{"formula": "Ag_Si in NbSi2(10-12) (Si termination, depth 4.1 Å)", "xc": "rev-vdW-DF2", "Ag height above the topmost atoms of the clean surface [Å]": -4.04, "Δr(Ag) relative to the lattice site [Å]": 0.11, "nearest-neighbor Ag–Si distance [Å]": 2.57, "nearest-neighbor Ag–Nb distance [Å]": 2.76, "AIM atomic charge q_Ag [e]": -0.54, "largest host-lattice atomic displacement u_max [Å]": 0.26}